First-principles data

tetragonal KLaTi2O6 (space group P4/mmm, #123), -2.4% biaxial strain in the (001) plane by hybrid DFT (HSE06) => theoretical Eg^dir 3.659 eV